Task: estimate the SevenNet-0+D3(BJ) (machine-learned potential) result for a sheet of rhombohedral Se<sub>2</sub>SnZn [R3m] (3 monolayers).
Answer: cleavage energy 0.35 J/m2